Computed values

LAK on r²SCAN geometries gives an O atom (bonded to 1 Ga and 2 Zn at 1.79 to 1.97 Å) in amorphous In-Ga-Zn-O (In:Ga:Zn = 1:3:2) (defect-free, quenched sample 7) (remark: such values missed their lab check; a learned potential made the glass) a quadrupole coupling C_Q of ¹⁷O of 4.76 MHz.

scalar-relativistic r²SCAN gives the Ga–Br pair (neutral atoms, isolated) (lowest electronic state found, the interaction energy over the bare nuclei's repulsion) (remark: not checked against measurements) a screening function (0.25 Å apart) of 0.176, a screening function (0.3 Å apart) of 0.138, a screening function (0.35 Å apart) of 0.106, a screening function (0.4 Å apart) of 0.0845, a screening function (0.45 Å apart) of 0.0683 and a screening function (0.5 Å apart) of 0.0552.